First-principles data

[r²SCAN+rVV10] (2×1) reconstruction of clean Si(001), gain peak (mostly the Si-H stretch of SiH3 bonded to Si; the lower in wavenumber of 2 such) in the infrared difference spectrum (after less before, reacting groups only, field normal to the surface, 20 cm-1 line width) of the step Si2H6(g) → Si2H5* + H* (at neighbouring atoms of two dimers in one row (bare Si and bare Ge)), 2.4 nm² cell (remark: not checked against measurements; this method's intensities are noisy on Si and Ge, and weak ones by twofold or more; the product may have lower forms): IR intensity gained per cell (single-line equivalent at equal height) = 16 km/mol